Computed values

We ran AM05 on CaNiIn2 (space group Cmcm) (remark: doubtful: it includes the strain energy of another functional's geometry) and found that its E_f is -0.4 eV/atom.
We ran PET-OMat-S (machine-learned potential) on MoTi2Ge2Si4 (space group C222) and found that its E_f is -0.4 eV/atom.
When AuRhSr4 (space group P4/mmm) is calculated with r²SCAN, the E_f is -0.4 eV/atom.
We ran r2SCAN+D3(BJ) on a sheet of Hf2TiSnS8 (space group C2/m) (1 layer) and found that its E_f is -1.4 eV/atom.
When strontium thioaluminate (space group Cccm) is calculated with rSCAN (remark: doubtful: it includes the strain energy of another functional's geometry), the E_f is -1.7 eV/atom.
When AgBaSeF (space group P4/nmm) is calculated with PBEsol, the E_f is -2.1 eV/atom.
We ran r²SCAN on Zn2MgSrGe2 (space group P-3m1) and found that its E_f is -0.4 eV/atom.
We ran PBEsol on Sr2AsBr (space group I4_1/amd) and found that its E_f is -1.6 eV/atom.